DFT results

Task: estimate the vdW-DF result for the (10-10) face of Hf6Sb2As [No. 189] (6.5 Å thick layer) (remark: doubtful: it includes the strain energy of another functional's geometry).
Answer: surface energy 1.26 J/m2

Task: estimate the v2-sregTM result for the (100) surface of Zr4CoNi [I422] (6.3 Å film).
Answer: work function 3.08 eV

Q: What does PBEsol+DMFT give for CoCaC2O6 [No. 148]?
A: The largest lasting moment of a d shell in the paramagnet is 2.878 μB and the largest instantaneous moment of a d shell is 2.899 μB.

Task: estimate the vdW-DF2 result for substitutional Re on the Sc site in thortveitite-type scandium disilicate (sublattice concentration 1/8).
Answer: calculated widest gap near the Fermi level 2.561 eV and calculated gap between filled and empty levels 0.496 eV

Q: What does DFT-r2SCAN give for Al5P2As2Sb [No. 8]?
A: The calculated widest gap near the Fermi level is 1.175 eV and the calculated gap between filled and empty levels is 1.175 eV.

Q: What does r2SCAN+SOC give for the (010) face of Pd-Au-Bi compound PdAuBi4 [No. 14] (10.2 Å thick layer) (remark: doubtful: it includes the strain energy of another functional's geometry)?
A: The surface energy is 0.36 J/m2.

Task: estimate the vdW-DF3-opt1 result for the (100) face of Nb-Ir-Cu compound NbIr2Cu [No. 139] (7.9 Å thick layer).
Answer: work function 4.85 eV

Task: estimate the HSE06+D3 result for a sheet of Te2O3F2 [P-1] (2 layers).
Answer: calculated band gap 4.86 eV

Task: estimate the DFT-r2SCAN result for substitutional W on the La site in 3R-CuLaO2 (sublattice concentration 1/8).
Answer: substitution energy 7.35 eV

Task: estimate the DFT-PBEsol result for a film, in (100) orientation, of vanadium tungsten silicide V2WSi2 (about 10 Å thick, orientation given in the ordered crystal's axes, with tantalum in place of the outermost vanadium).
Answer: mean distance to the nearest neighbour 2.461 Å, height between the outermost atoms 8.447 Å and distance from a replaced site to the nearest atom of the rest of the film 2.513 Å

Task: estimate the N12 result for MgBa2S2I2 [No. 139].
Answer: mean electronic relative permittivity 4.697, long-wavelength refractive index (mean over directions) 2.167 and birefringence (extraordinary less ordinary index) 0.019

Q: What does DFT-r2SCAN give for the potassium tantalum niobium oxide K2TaNbO6 [No. 8]?
A: The lattice constant a is 5.674 Å, the lattice constant b is 5.665 Å and the lattice constant c is 7.996 Å.

Q: What does DFT (LDA) give for the (110) surface of YZr2Ga [Cmcm] (8.3 Å film)?
A: The work function is 3.39 eV.

Task: estimate the DFT-PBEsol result for a neutral Cu interstitial in CaAg2ZnF8 [C2/m] (24-atom cell).
Answer: density of states within about 0.4 eV of the Fermi level 0.317 states/eV per atom, spin polarisation near the Fermi level -35.62 %, net spin moment of the cell 2.992 μB and largest spin moment on one atom 0.692 μB

Task: estimate the DFT-HSE06 result for SnBa4GeO8 [No. 6].
Answer: energy of formation -2.43 eV/atom

Task: estimate the PET-OMat-S (machine-learned potential) result for the Ru-Co-Al compound Ru2CoAl2 [No. 139].
Answer: shear modulus (Hill average) 79.14 GPa, Young's modulus (Hill average) 206.0 GPa, elastic constant C11 220.8 GPa, elastic constant C12 157.4 GPa, elastic constant C13 138.2 GPa and elastic constant C33 248.6 GPa

Q: What does DFT (LDA) give for the rubidium aluminum sulfide RbAlS2 [No. 40] (remark: doubtful: it includes the strain energy of another functional's geometry)?
A: The energy of formation is -1.35 eV/atom.

Q: What does DFT-HSE06 give for Ag2CdSnTeS2Se [Cm]?
A: The density is 5.370 g/cm³, the mean distance to the nearest neighbour is 2.538 Å, the lattice constant a is 8.635 Å, the lattice constant b is 8.297 Å, the lattice constant c is 7.525 Å and the β of the conventional cell is 124.6 °.

Task: estimate the PET-OMAD-S (machine-learned potential) result for the neutral H interstitial in Cu2ScLuO2Se2 [No. 99] (32-atom cell, chemical potentials of the pure elements).
Answer: defect formation energy 1.21 eV

Q: What does DFT (LDA) give for the (110) surface of Mg3MoN4 [C2/m] (11.2 Å film)?
A: The ionization energy is 4.74 eV.

Q: What does DFT-r2SCAN give for Si substituting for As (site 3 of 3) in In6AlPAs6 [Imm2] (1 in 12)?
A: The substitution energy is 1.79 eV.

Q: What does r2SCAN-L give for substitutional Si on the Ge site in scandium nickel gallium germanide Sc3NiGa3Ge2 [No. 157] (sublattice concentration 1/6) (remark: doubtful: it includes the strain energy of another functional's geometry)?
A: The substitution energy is 0.06 eV.

Q: What does DFT-HSE06 give for D019 YMg3 [No. 194]?
A: The density of states within about 0.4 eV of the Fermi level is 0.617 states/eV per atom.

Q: What does DFT-r2SCAN give for the neutral B interstitial in calcium lanthanum selenide Ca2LaSe3 [No. 164] (cell size N_atoms = 24)?
A: The density of states within about 0.4 eV of the Fermi level is 0.213 states/eV per atom.